Crystal & Symmetry & Functional & Energy at which direct absorption first reaches 1 per micrometre [eV] & Calculated absorption onset energy minus bandgap [eV] & Energy at which direct absorption first reaches 10 per micrometre [eV] & Direct absorption coefficient at 589 nm [per μm] & η_max of an ideal 0.5 μm thick solar cell (direct transitions only) [%] \\
\hline
Na2Si2S5 & Cmcm & r2SCAN shifted to the HSE06 gap & 4.77 & 0.21 & 5.19 & 0.00 & 0.0 \\